DFT results

Q: What does r2SCAN give for K2Ag2IrO4 in C2/m?
A: The calculated direct gap Eg^dir is 1.02 eV.

Task: estimate the r2SCAN+U result for BaLaNiRuO6 in R3, No. 146.
Answer: formation energy -2.36 eV/atom

Q: What does r2SCAN give for TiFe5Si2 in P4/mmm?
A: The formation energy is -0.30 eV/atom.

Q: What does an optimally tuned hybrid (PBE-based, with a spin-orbit correction) give for Ba3Hf2SnO9 in P-3m1, No. 164?
A: The calculated difference between the minimum direct gap and the fundamental gap with the optimally tuned hybrid functional is 0.24 eV.

Q: What does r2SCAN+U+rVV10 give for Cs3Co2(ClO4)Cl6 in Cmm2, No. 35?
A: The E_hull (compound itself excluded from the hull) is 25 meV per atom.

Task: estimate the PBE result for Mg2Zr5O12 in P1, No. 1.
Answer: net spin moment 0.00 Bohr magnetons per atom

Task: estimate the r2SCAN result for BaHgPb in P63mc, No. 186.
Answer: G 16 GPa and Young's modulus 40 GPa

Task: estimate the r2SCAN+rVV10 result for RbS in P3121, No. 152.
Answer: crystal density 2.78 g/cm^3, E_hull (compound itself excluded from the hull) 39 meV per atom and cohesive energy Ec 3.02 eV/atom
Experimentally, RbS (phase not stated) has a density of 2.79 g/cm³.

Task: estimate the HSE06 result for ordered Mg1.5Zn1.5N2 in Pa-3, No. 205.
Answer: formation energy -0.40 eV/atom

Task: estimate the r2SCAN+rVV10 result for LuHfO2N in Pnma, No. 62.
Answer: net spin moment 0.00 Bohr magnetons per atom

Q: What does r2SCAN give for sodium hexafluorotantalate in Fm-3m, No. 225?
A: The crystal density is 3.62 g/cm^3, the E_hull (compound itself excluded from the hull) is -67 meV per atom and the cohesive energy Ec is 5.26 eV/atom.

Q: What does r2SCAN+rVV10 give for ordered ZnTe0.6S0.4 in I-4m2, No. 119?
A: The crystal density is 5.27 g/cm^3, the E_hull (compound itself excluded from the hull) is 59 meV per atom and the cohesive energy Ec is 2.86 eV/atom.

Task: estimate the r2SCAN+rVV10 result for ScSn2TaO6 in R3m, No. 160.
Answer: net spin moment 0.00 Bohr magnetons per atom

Q: What does HSE06 give for LiAlC in R-3m, No. 166?
A: The calculated direct gap Eg^dir is 2.58 eV.

Q: What does r2SCAN give for lithium orthoantimonate in Cmcm, No. 63?
A: The net spin moment is 0.00 Bohr magnetons per atom.

Task: estimate the PBE result for LiGdS2 in R-3m, No. 166.
Answer: formation energy -1.85 eV/atom